DFT results

formula & space group & method & result \\
\hline
anti-Ruddlesden–Popper Ba4As2O & - & r2SCAN & density 5.14 g/cm³; energy above competing phases -18 meV/atom; cohesive energy 4.16 eV/atom \\
DyMn6GaGe5 & P-6m2 & r2SCAN & density 7.74 g/cm³; energy above competing phases 38 meV/atom; states at Fermi level 0.55 per eV per atom \\
Na3Sc(BO3)2 & P21/c & r2SCAN & density 2.91 g/cm³; energy above competing phases -14 meV/atom; cohesive energy 5.73 eV/atom \\
PrMg2Ni & Cmcm & r2SCAN & density 4.71 g/cm³; energy above competing phases -3 meV/atom; states at Fermi level 0.60 per eV per atom \\
TiVP & Pnma & r2SCAN & density 5.34 g/cm³; energy above competing phases -149 meV/atom; cohesive energy 5.43 eV/atom; states at Fermi level 0.43 per eV per atom \\
La3AlO6 & Cmc21 & r2SCAN & density 5.76 g/cm³; energy above competing phases 23 meV/atom; cohesive energy 6.87 eV/atom \\
Zn2SiSe4 & I-42m & r2SCAN & density 4.69 g/cm³; energy above competing phases 12 meV/atom; cohesive energy 3.23 eV/atom \\
NiGaSn & Pnma & r2SCAN & density 8.13 g/cm³; energy above competing phases 95 meV/atom; cohesive energy 3.77 eV/atom; states at Fermi level 0.26 per eV per atom \\
Ca4Se3Cl2 & C2/m & r2SCAN+rVV10 & density 3.13 g/cm³; energy above competing phases 52 meV/atom; cohesive energy 4.62 eV/atom \\
TaZn2Al & P4/mmm & r2SCAN & density 9.44 g/cm³; energy above competing phases 43 meV/atom; cohesive energy 3.82 eV/atom; states at Fermi level 0.20 per eV per atom \\
Sr2Cu2CoO2S2 & I4/mmm & r2SCAN & density 5.38 g/cm³; energy above competing phases 65 meV/atom; cohesive energy 4.64 eV/atom \\
GaAl2(PO4)3 & C2 & r2SCAN & density 2.93 g/cm³; energy above competing phases 0 meV/atom; cohesive energy 5.69 eV/atom \\
Sr2ZnMoO6 & I4/m & r2SCAN & density 5.79 g/cm³; energy above competing phases 3 meV/atom; cohesive energy 5.37 eV/atom \\
CdSc2O4 & Fd-3m & r2SCAN & density 4.86 g/cm³; energy above competing phases 2 meV/atom; cohesive energy 6.04 eV/atom \\
Mg3FeO6 & P1 & r2SCAN & density 3.64 g/cm³; energy above competing phases 125 meV/atom; cohesive energy 4.79 eV/atom \\
RaFeO3 & P4/mbm & r2SCAN & density 8.21 g/cm³; energy above competing phases 109 meV/atom; cohesive energy 5.00 eV/atom \\